We ran r²SCAN on HSE06 geometries on the Ag–vacancy complex ($\mathrm{Ag_{Zn}}$–$\mathrm{V_{O}}$) in ZnO (charge 0, spin 1/2, about Cs symmetry, nucleus: Zn with 3 O at 1.94 to 1.95 Å, 2.77 Å from the atom with the most spin, mean of 2 alike) (remark: this charge is never the stable one) and found that its eQV_zz/h (⁶⁷Zn) is 33.4 MHz and its integrated spin magnetization in the atom's Voronoi volume is 0.123 electrons.
When the Ca–Zn complex ($\mathrm{Ca_{Ga}}$–$\mathrm{Zn_{Ga}}$) in GaN (charge -1, spin 1/2, about Cs symmetry, nucleus: Zn with 4 N at 2.00 to 2.03 Å, part of the defect, 2.03 Å from the atom with the most spin) is calculated with r²SCAN on HSE06 geometries, the eQV_zz/h (⁶⁷Zn) is 13.6 MHz and the integrated spin magnetization in the atom's Voronoi volume is 0.022 electrons.